{"compound": "Y2Rh5ZnGa2", "space_group": "P4/mbm", "method": "r2SCAN", "CIELAB lightness": 79, "a*": -1, "CIE b*": 10, "CIELAB chroma C*": 10}